Computed values

The reaction C2H4(g) → C2H4* (addition to dangling bonds; one C atom bonds to each site) at the two atoms of one dimer (bare Si and bare Si) on 2×1-reconstructed Si(001), otherwise H-terminated (2.36 nm² surface cell) was studied in RPBE//r2SCAN+rVV10 (remark: r2SCAN+rVV10 missed its lab check on barriers), where its forward reaction barrier from the adsorbed state equals 0.04 eV, its ETS relative to separated reactants equals -0.04 eV and its activation energy for the back reaction equals 1.67 eV.

W-doped β-Ga₂O₃ (C2/m, 2.5% of Ga sites substituted, 9.5×10²⁰ cm⁻³) (neutral impurity under periodic boundary conditions, site surrounded by 6 O, cell held at the undoped r2SCAN lattice, without spin-orbit coupling) was studied in TASK on r2SCAN geometries (remark: not checked against measurements; one dopant per cell can't show mixed charge states), where its number of itinerant carriers in the host bands per dopant equals 0.00.

One Cl2 molecule in hydrogenated amorphous silicon carbon nitride (SiCN:H) with 39 at.% H (model composition Si₃₆N₂₂C₂₈H₅₄) (site of lowest insertion energy in one supercell, nearest atom of the unperturbed glass 1.72 Å from its center, tightest contact Cl–N 2.32 Å) was studied in r2SCAN on r2SCAN+rVV10 geometries (remark: not checked against measurements; the glass is a bond-switching model; for the intact gas, which may also react with the glass), where its insertion energy (from the gas phase, negative when bound) equals -0.04 eV.

the reaction Ti(CH3)Cl3* + Si* → Ti(CH3)Cl2* + SiCl* on Si-terminated C54-TiSi2(111) was studied in r2SCAN+rVV10//rev-vdW-DF2 (remark: the same calculation in rev-vdW-DF2 missed its lab check; the surface itself rearranges; the barrier may be too low, as DFT didn't follow the whole path), where its activation barrier with respect to the separately adsorbed reactants equals 0.54 eV.

Bis(2,4-dimethylpentadienyl)ruthenium adsorbed on a full inhibitor layer of acetylacetone (enol) (bound by Hacac → C5H7O2* + ½ H2; 2.5 per nm²) on clean Ru(0001) surface (1.57 nm² supercell) was studied in optB88-vdW//r2SCAN+rVV10 (remark: not checked against measurements), where its ΔE_ads for the molecularly adsorbed state (negative = stable) equals -1.01 eV.

cleavage of hydrogen from surface-bound RuHCl₃, with RuCl₃ and H both staying adsorbed, on RuAl(100) terminated by aluminum was studied in optB88-vdW//rev-vdW-DF2 (remark: the same calculation in rev-vdW-DF2 missed its lab check), where its activation energy from the adsorbed reactant equals 1.31 eV.

The reaction SiH2* → SiH* + H* (decomposition of an adsorbed fragment; the group's H moves to a surface Ge atom that is bonded to its site) bridging neighbouring atoms of two dimers in one row (Ge and Ge) on otherwise clean Ge(001)-2×1, strained by +1.5% in its plane (2.64 nm² cell) was studied in rev-vdW-DF2//r2SCAN+rVV10 (remark: r2SCAN+rVV10 missed its lab check on barriers; a state with two lone dangling bonds may have a lower, spin-polarized form), where its reaction barrier equals 0.75 eV and its activation energy for the back reaction equals 0.64 eV.

A Ga atom (neighbours O at 1.94, 1.96, 1.99 and 1.99 Å; H at 1.60 Å; nearest metal Ga at 2.96 Å; 1.6 Å from the defect) at interstitial H (charge -1; as H on metal; nearest metals Ga at 1.6 Å, In at 2.5 Å, Ga at 3.0 Å, Ga at 3.2 Å and Ga at 3.5 Å) in amorphous In-Ga-O with In:Ga = 1:5 was studied in DFT-r2SCAN (remark: such values missed their lab check; a learned potential made the glass; usually not the lowest form at this charge; the sign means little, as η is near 1), where its quadrupole interaction constant C_Q of the ⁷¹Ga nucleus equals -28.3 MHz and its EFG asymmetry parameter η equals 1.